[DFT-PBEsol] NbRuSi in P-62m: formation energy = -0.7 eV/atom
[LC-ωPBE] ordered Mg0.25Cd0.5Zn0.25Se in P1, no. 1: calculated smallest direct gap = 6.736 eV
[DFT-PBEsol] scandium sulfide Sc4S3 in Cmmm, no. 65, -1.5% biaxial strain in the (001) plane: volume = 18 Å³/atom
[SOGGA] strontium tantalum boride SrTaB4 in P6/mmm, no. 191: formation energy = -0.5 eV/atom
[HSEsol] HfTiZr2Ta4Ge4 in P4mm: calculated band gap = 0.0 eV
[hybrid DFT (HSE06)] PbHg2ZnS4 in R3m: formation energy = -0.4 eV/atom
[DFT (r2SCAN)] CdHgAgSiS4 in I-4, no. 82: formation energy = -0.4 eV/atom
[MS2] intermetallic La2Ni3 in Cmce, no. 64, +2% uniaxial strain along [001]: density of states within about 0.2 eV of the Fermi level = 0.795 states/eV per atom
[hybrid DFT (HSE06)] lithium copper gallium telluride LiCuGa2Te4 in I-42m, no. 121: calculated smallest direct gap = 1.034 eV
[MACE-MPA-0+D3(BJ) (machine-learned potential)] Hg2Cd4S3Se3 in P3m1: lowest optical phonon at the zone centre (negative if imaginary) = 15.29 cm⁻¹
[DFT-PBEsol] intermetallic V2Al in Cmcm, no. 63: volume = 14 Å³/atom
[DFT (r2SCAN)] MgHgCdSe3 in P3m1: formation energy = -0.8 eV/atom
[GLLB-SC] bismuth gallium chloride BiGaCl6 in R-3, no. 148 (remark: doubtful): hole mass (harmonic mean over directions) = 1.651 m_e
[DFT (LDA)] Li2HgGeS2Se2 in Fmm2 (remark: doubtful): hole mass (harmonic mean over directions) = 1.034 m_e
[hybrid DFT (HSE06)] intermetallic CuAg4Zn4 in I4/mmm, no. 139: density of states within about 0.2 eV of the Fermi level = 0.224 states/eV per atom
[MVS] C10H24Cu2N4O8 in P-1, no. 2, at 8 GPa (remark: not the ground state; doubtful: the gap is so narrow that the bands may be inverted): electron effective mass = 2.43 m_e
[DFT (r2SCAN)] iron indium gallium boride Fe6InGaB in P-6, no. 174, no spin: volume = 11 Å³/atom
[SevenNet-0+D3(BJ) (machine-learned potential)] NbHfSrNaO6 in F-43m, no. 216, +1% biaxial strain in the (001) plane: volume = 14 Å³/atom
[DFT-PBEsol] LaPdMnGe2 in I-4m2, spins up-up-down (remark: doubtful): energy relative to the parallel start = 17.14 meV per Mn atom
[optB88-vdW] intermetallic CsBaHgBi in F-43m, no. 216: hole mass (harmonic mean over directions) = 0.379 m_e
[GLLB-SC] Cd4Mg2Se2S3Te in Cm, no. 8, +5.4% shear strain between [100] and [010]: calculated smallest direct gap = 1.879 eV
[TASK] wurtzite MgTe in P63mc: calculated smallest direct gap = 4.789 eV [measured: band gap 3.49 eV (β, wurtzite, direct)]
[hybrid DFT (HSE06)] CaSrNI in P-3m1, no. 164: volume = 25 Å³/atom
[r2SCAN+D3(BJ)] C18H8B2N4O4 in P-1, no. 2, at 1 GPa: longest distance from H to its first shell of neighbours = 1.082 Å, change in volume = -6.743 %